First-principles data

compound, space group, system, method, displacement d_max of the most displaced host atom [Å]
Ti2Si, P31m, "neutral H interstitial, 27-atom cell", r2SCAN meta-GGA, 0.075